With LDA, we obtain for CaZnGa3(100) surface (space group I-4m2, no. 119) (8.3 Å thin film) a near-Fermi-level density of states (DOS, window half-width ≈ 0.2 eV) of 0.400 states/eV per atom. With PBEsol, we obtain for Ni4InSn6(100) surface (space group I-42m, no. 121) (10.1 Å thin film) a near-Fermi-level density of states (DOS, window half-width ≈ 0.2 eV) of 0.588 states/eV per atom. With PBEsol, we obtain for the (010) surface of NbVC (space group C2/m) (7.5 Å film) a near-Fermi-level density of states (DOS, window half-width ≈ 0.2 eV) of 0.763 states/eV per atom. Calculations on La2SeSTe4 (space group Amm2) with HSE06+D3(BJ) yield a near-Fermi-level density of states (DOS, window half-width ≈ 0.2 eV) of 0.140 states/eV per atom. With vdW-DF-C09, we obtain for the (001) surface of Mg2LaY2 (space group Cmcm) (8.2 Å film) a near-Fermi-level density of states (DOS, window half-width ≈ 0.2 eV) of 1.297 states/eV per atom. Calculations on IrBi2(001) surface (space group C2/m, no. 12) (5.8 Å thin film) with PBEsol (remark: doubtful: the cells may differ in a second way, such as a distortion that only some of them made, so their differences needn't come from the stated change) yield a near-Fermi-level density of states (DOS, window half-width ≈ 0.2 eV) of 0.683 states/eV per atom. Calculations on Sn5As4P (space group I4/mmm, no. 139) with r2SCAN+SOC (remark: doubtful) yield a near-Fermi-level density of states (DOS, window half-width ≈ 0.2 eV) of 0.397 states/eV per atom. Calculations on the (100) surface of Sc2Zn2Sn (space group P4/mbm) (13.6 Å film) with v2-sregTM yield a near-Fermi-level density of states (DOS, window half-width ≈ 0.2 eV) of 0.687 states/eV per atom. Calculations on La5PtZn4(110) surface (space group P4/mmm, no. 123) (5.2 Å thin film) with r2SCAN yield a near-Fermi-level density of states (DOS, window half-width ≈ 0.2 eV) of 1.183 states/eV per atom. Calculations on ScGe(001) surface (space group Pnma, no. 62) (10.8 Å thin film) with PBEsol yield a near-Fermi-level density of states (DOS, window half-width ≈ 0.2 eV) of 0.765 states/eV per atom. Calculations on Mg3Y2Co2(100) surface (space group Cmmm, no. 65) (3.7 Å thin film) with PBEsol yield a near-Fermi-level density of states (DOS, window half-width ≈ 0.2 eV) of 0.953 states/eV per atom, a spin polarization near EF of -27.95 % and a largest local magnetic moment (spin contribution) of 1.097 μB. Calculations on KZrTe2(11-20) surface (space group R3m, no. 160) (6.1 Å thin film) with HSE06 yield a near-Fermi-level density of states (DOS, window half-width ≈ 0.2 eV) of 0.184 states/eV per atom. Calculations on Rh3Ga (space group Pm-3m, no. 221) with PBEsol yield a near-Fermi-level density of states (DOS, window half-width ≈ 0.2 eV) of 1.133 states/eV per atom and an average band velocity magnitude at EF of 2.975 10⁵ m/s. With r2SCAN, we obtain for the (100) surface of Mn3Ni (space group I4/mmm) (3.5 Å film) (remark: doubtful) a near-Fermi-level density of states (DOS, window half-width ≈ 0.2 eV) of 0.458 states/eV per atom and a spin polarization near EF of 8.74 %. With r2SCAN+rVV10, we obtain for Sc3FeGa3Sn2(10-10) surface (space group P-62m, no. 189) (6.0 Å thin film) a near-Fermi-level density of states (DOS, window half-width ≈ 0.2 eV) of 0.564 states/eV per atom. Calculations on NbRh8(001) surface (space group I4/mmm, no. 139) (5.7 Å thin film) with r2SCAN+rVV10 yield a near-Fermi-level density of states (DOS, window half-width ≈ 0.2 eV) of 1.554 states/eV per atom. Calculations on the (100) surface of VNi3 (space group Pmmn) (4.0 Å film) with r2SCAN yield a near-Fermi-level density of states (DOS, window half-width ≈ 0.2 eV) of 1.155 states/eV per atom. With rVV10, we obtain for a 2D sheet of MnTa2S6 (space group C2/m, no. 12) (2-layer) a near-Fermi-level density of states (DOS, window half-width ≈ 0.2 eV) of 0.279 states/eV per atom, a spin polarization near EF of -63.98 % and a largest local magnetic moment (spin contribution) of 1.447 μB. Calculations on Y2GaTe(001) surface (space group Cmcm, no. 63) (4.1 Å thin film) with r2SCAN yield a near-Fermi-level density of states (DOS, window half-width ≈ 0.2 eV) of 0.609 states/eV per atom. With MVS, we obtain for TiHg(110) surface (space group P4/mmm, no. 123) (12.7 Å thin film) a near-Fermi-level density of states (DOS, window half-width ≈ 0.2 eV) of 0.737 states/eV per atom, a spin polarization near EF of 15.02 % and a largest local magnetic moment (spin contribution) of 1.220 μB. With LDA, we obtain for AgInSn3(001) surface (space group C2/m, no. 12) (17.4 Å thin film) a near-Fermi-level density of states (DOS, window half-width ≈ 0.2 eV) of 0.475 states/eV per atom. With r2SCAN+rVV10, we obtain for SbSe2 (space group R-3m, no. 166) a near-Fermi-level density of states (DOS, window half-width ≈ 0.2 eV) of 0.615 states/eV per atom. With HSE06, we obtain for the (101) surface of La4RhPd (space group P4/mcc) (4.7 Å film) a near-Fermi-level density of states (DOS, window half-width ≈ 0.2 eV) of 0.779 states/eV per atom. With r2SCAN+rVV10+SOC, we obtain for HfZr2C3(10-10) surface (space group P-3m1, no. 164) (8.5 Å thin film) a near-Fermi-level density of states (DOS, window half-width ≈ 0.2 eV) of 0.534 states/eV per atom. With r2SCAN, we obtain for LaNbMnGe2(100) surface (space group I-4m2, no. 119) (8.1 Å thin film) a near-Fermi-level density of states (DOS, window half-width ≈ 0.2 eV) of 0.566 states/eV per atom, a spin polarization near EF of 6.38 % and a largest local magnetic moment (spin contribution) of 3.564 μB. With r2SCAN+rVV10, we obtain for the (100) surface of Nb2CoSi2 (space group C2/m) (8.4 Å film) a near-Fermi-level density of states (DOS, window half-width ≈ 0.2 eV) of 0.582 states/eV per atom. Calculations on Nb2C(11-20) surface (space group P-3m1, no. 164) (4.7 Å thin film) with r2SCAN yield a near-Fermi-level density of states (DOS, window half-width ≈ 0.2 eV) of 0.792 states/eV per atom. Calculations on SrNiCuSi(11-20) surface (space group R3m, no. 160) (8.1 Å thin film) with LDA yield a near-Fermi-level density of states (DOS, window half-width ≈ 0.2 eV) of 0.606 states/eV per atom. Calculations on YGa3Al2 (space group P-3m1) with MS0 yield a near-Fermi-level density of states (DOS, window half-width ≈ 0.2 eV) of 0.200 states/eV per atom. With PBEsol, we obtain for PdNiAu6 (space group I4/mmm, no. 139) a near-Fermi-level density of states (DOS, window half-width ≈ 0.2 eV) of 0.510 states/eV per atom, a polycrystalline shear modulus in the Voigt-Reuss-Hill approximation of 29.07 GPa, an isotropic Young's modulus in the Voigt–Reuss–Hill (VRH) scheme of 82.81 GPa, an elastic stiffness c11 of 213.0 GPa, an elastic stiffness c12 of 157.6 GPa and an elastic stiffness c13 of 176.3 GPa. Calculations on Ni3Sn2Sb2(010) surface (space group Cm, no. 8) (8.1 Å thin film) with r2SCAN+rVV10 yield a near-Fermi-level density of states (DOS, window half-width ≈ 0.2 eV) of 0.516 states/eV per atom. Calculations on the (110) surface of LiCu2Si (space group Fm-3m) (6.0 Å film) with rMS-RPBEl yield a near-Fermi-level density of states (DOS, window half-width ≈ 0.2 eV) of 0.408 states/eV per atom.